r2SCAN predicts that Ba2GaNbO6 (Fm-3m) has an electronic permittivity of 4.71, an ionic permittivity of 28.4, a refractive index of 2.17, a birefringence of 0.000, a reflectance below the gap of 0.136 and an electronic polarisability of 17.3 Å³ per formula unit.
HSE06 predicts that AgBiO2 (P21/m) has an electronic permittivity of 5.68, a refractive index of 2.38, a birefringence of 0.188, a reflectance below the gap of 0.167 and an electronic polarisability of 9.75 Å³ per formula unit.
PBEsol+U gives MnPS3 (P-31m) an electronic permittivity of 5.83, an ionic permittivity of 3.33, a refractive index of 2.41, a birefringence of 0.616, a reflectance below the gap of 0.172 and an electronic polarisability of 15.8 Å³ per formula unit.
r2SCAN predicts that CuCo4GaS8 (F-43m) has an electronic permittivity of 14.0, an ionic permittivity of 0.62, a refractive index of 3.74, a birefringence of 0.000, a reflectance below the gap of 0.335 and an electronic polarisability of 42.0 Å³ per formula unit.
HSE06 predicts that 6R-PbI2 (R-3m) has an electronic permittivity of 5.39, a refractive index of 2.32, a birefringence of 0.306, a reflectance below the gap of 0.158 and an electronic polarisability of 18.1 Å³ per formula unit. When PbI2 (P-3m1) is measured, the electronic permittivity is 5.9 (along c, infrared reflectivity) and the refractive index is 2.7.
HSE06 predicts that YAsS3 (Ama2) has an electronic permittivity of 5.47, a refractive index of 2.34, a birefringence of 0.047, a reflectance below the gap of 0.161 and an electronic polarisability of 19.2 Å³ per formula unit.
r2SCAN gives ruarsite (RuAsS) (P21/c) an electronic permittivity of 17.8, an ionic permittivity of 6.98, a refractive index of 4.22, a birefringence of 0.166, a reflectance below the gap of 0.381 and an electronic polarisability of 9.87 Å³ per formula unit.
HSE06 gives BaSrTa2O7 (Immm) an electronic permittivity of 4.00, a refractive index of 2.00, a birefringence of 0.056, a reflectance below the gap of 0.111 and an electronic polarisability of 19.0 Å³ per formula unit.
HSE06 predicts that NaInS2 (R-3m) has an electronic permittivity of 5.26, a refractive index of 2.29, a birefringence of 0.313, a reflectance below the gap of 0.154 and an electronic polarisability of 11.8 Å³ per formula unit.
PBEsol+U predicts that Sr2MnZrO6 (Fm-3m) (remark: has imaginary modes) has an electronic permittivity of 5.90, a refractive index of 2.43, a birefringence of 0.000, a reflectance below the gap of 0.174, an electronic polarisability of 18.2 Å³ per formula unit and a highest polar longitudinal frequency of 769 cm-1.
HSE06 predicts that Sc6MoO12 (R-3) has an electronic permittivity of 4.64, a refractive index of 2.15, a birefringence of 0.048, a reflectance below the gap of 0.134 and an electronic polarisability of 28.1 Å³ per formula unit.
HSE06 predicts that K3Y(BO3)2 (Pnnm) has an electronic permittivity of 2.61, a refractive index of 1.62, a birefringence of 0.076, a reflectance below the gap of 0.055 and an electronic polarisability of 14.7 Å³ per formula unit.
r2SCAN gives Ca5Al6O14 (Cmc21) an electronic permittivity of 2.92, an ionic permittivity of 6.66, a refractive index of 1.71, a birefringence of 0.006, a reflectance below the gap of 0.068 and an electronic polarisability of 29.6 Å³ per formula unit.
HSE06 gives YBi2MnO6 (P1) an electronic permittivity of 5.04, a refractive index of 2.24, a birefringence of 0.209, a reflectance below the gap of 0.147 and an electronic polarisability of 19.9 Å³ per formula unit.
r2SCAN+U and HSE06 predicts that Mg2VWO6 (P1) has an electronic permittivity of 5.18, an ionic permittivity of 12.8, a refractive index of 2.28, a birefringence of 0.271, a reflectance below the gap of 0.152 and an electronic polarisability of 14.6 Å³ per formula unit.
HSE06 predicts that Nd2Pt2O7 (Fd-3m) has an electronic permittivity of 5.99, a refractive index of 2.45, a birefringence of 0.000, a reflectance below the gap of 0.176 and an electronic polarisability of 21.1 Å³ per formula unit.